- CaFe2Al3 in P4/mmm, +3.38% shear strain between [110] and [001]: r2SCAN meta-GGA mean distance to the closest neighbouring atom 2.628 Å, shortest Ca–neighbor distance in the first coordination shell 3.108 Å, first-shell Ca bond distance (max.) 3.270 Å